{"formula": "Ba2SrAg2", "sg": "P4/mbm", "case": "neutral Ag vacancy, 30-atom cell", "xc": "BEEF-vdW", "density of states within about 0.4 eV of the Fermi level [states/eV per atom]": 0.831}
{"formula": "Ga6PAs3Sb2", "sg": "No. 21", "xc": "TM", "calculated widest gap near the Fermi level [eV]": 0.416, "calculated gap between filled and empty levels [eV]": 0.416}
{"formula": "Ba2HfFeO6", "sg": "No. 225", "case": "neutral Hf_Ba center, 30-site supercell", "xc": "r²SCAN", "mean outward shift of the defect site's first shell of neighbours [Å]": -0.162, "largest shift of a host atom [Å]": 1.231}
{"formula": "SrPd2Al (100) surface", "sg": "No. 59", "case": "8.6 Å slab", "xc": "vdW-DF", "density of states within about 0.2 eV of the Fermi level [states/eV per atom]": 0.425}
{"formula": "HfCu4Zn4", "sg": "I4/mmm", "case": "(100) surface, 8.4 Å film", "xc": "r²SCAN", "mean distance to the nearest neighbour [Å]": 2.535, "distance between the film's outermost nuclei [Å]": 6.976, "shortest distance between two atoms [Å]": 2.497}
{"formula": "CdHgSeTe", "sg": "No. 156", "case": "neutral Cu_i center, 48-site supercell", "xc": "r²SCAN", "remark": "doubtful: the cell, or its vacuum, may be too small for this result", "largest shift of a host atom [Å]": 1.227}
{"formula": "LiGaSi2O6 clinopyroxene", "sg": "No. 15", "xc": "GGA-PBEsol", "formation energy [eV/atom]": -2.6}
{"formula": "U2PN2 (10-11) surface", "sg": "No. 164", "case": "11.6 Å slab", "xc": "GGA-PBEsol", "mean distance to the nearest neighbour [Å]": 2.282, "distance between the film's outermost nuclei [Å]": 10.56, "shortest distance between two atoms [Å]": 2.068}
{"formula": "TaIr", "sg": "No. 141", "case": "Ti_Ta center, 1 out of 18", "xc": "r²SCAN", "lattice constant a [Å]": 3.895, "lattice constant c [Å]": 8.366, "mean distance from the doped site to its 12 nearest neighbours [Å]": 2.810, "change in volume per atom [%]": -0.338}
{"formula": "Sc6As5Te", "sg": "No. 12", "case": "Y_Sc center (site 2 of 2), 1 out of 18", "xc": "HSE06", "remark": "doubtful: it includes the strain energy of another functional's geometry", "substitution energy [eV]": -0.3}
{"formula": "Ca2Ir3AuGe4", "sg": "P-4m2", "case": "neutral Au vacancy, 40-atom cell", "xc": "HSE12", "density of states within about 0.4 eV of the Fermi level [states/eV per atom]": 0.378}
{"formula": "TaNbWCo9", "sg": "No. 38", "case": "neutral Ta_Co center (next to 8 Co, 2 Nb, 1 Ta and 1 W), 24-site supercell", "xc": "optB86b-vdW", "density of states within about 0.4 eV of the Fermi level [states/eV per atom]": 0.903}
{"formula": "TaC", "sg": "No. 194", "case": "neutral O_i center, 36-site supercell", "xc": "r²SCAN", "density of states within about 0.4 eV of the Fermi level [states/eV per atom]": 0.343}
{"formula": "LiLa2RuO6", "sg": "No. 14", "case": "neutral Li_La center, supercell size: 40 atoms, reference: pure elements", "xc": "HSE06", "remark": "not the ground state; doubtful: it includes the strain energy of another functional's geometry", "formation energy [eV]": 8.6}
{"formula": "Ti4N2AsSb", "sg": "No. 187", "case": "Ge_As center, 1 out of 4", "xc": "HSE06", "remark": "doubtful: it includes the strain energy of another functional's geometry", "substitution energy [eV]": 0.9}
{"formula": "ScAl2N3", "sg": "No. 119", "case": "Fe_Al center, 1 out of 10", "xc": "mBJ", "net spin moment of the cell [μB]": 5, "largest spin moment on one atom [μB]": 3.846}
{"formula": "Fe5Co3Pt2", "sg": "No. 123", "xc": "HSE06", "calculated band gap [eV]": 0.0}
{"formula": "Cs2VCl4Br2", "sg": "I4/mmm", "case": "Sr substituting for Cs, 1 in 8", "xc": "r2SCAN+D3(BJ)", "remark": "doubtful: the reference from which the result counts may be unsound", "substitution energy [eV]": -3.1}
{"formula": "Sc2Mo2C3 (001) surface", "sg": "No. 12", "case": "10.3 Å slab", "xc": "GGA-PBEsol", "work function [eV]": 4.0}
{"formula": "Fr4RbBr5 (010) surface", "sg": "No. 71", "case": "14.5 Å slab", "xc": "sX-LDA", "calculated band gap [eV]": 4.5}
{"formula": "Y3O4Cl", "sg": "No. 63", "case": "neutral V_O center (site 1 of 3), 32-site supercell", "xc": "r²SCAN", "mean outward shift of the defect site's first shell of neighbours [Å]": 0.050, "largest shift of a host atom [Å]": 0.104}
{"formula": "Ba3FeTa2O9", "sg": "No. 164", "case": "neutral V_Ba center (site 1 of 2), supercell size: 30 atoms, reference: pure elements", "xc": "BEEF-vdW", "remark": "doubtful: it includes the strain energy of another functional's geometry", "formation energy [eV]": 5.0}
{"formula": "CaO4Cl2", "case": "neutral Cl vacancy in a sheet, 28-atom cell", "xc": "r²SCAN", "remark": "doubtful", "ionization energy [eV]": 4.4}
{"formula": "L12-ordered CoPt3", "case": "Fe_Co center, 1 out of 8", "xc": "HSE06", "remark": "doubtful: the cells may be in different spin or electronic states, so their differences needn't come from the stated change", "net spin moment of the cell [μB]": 26.53}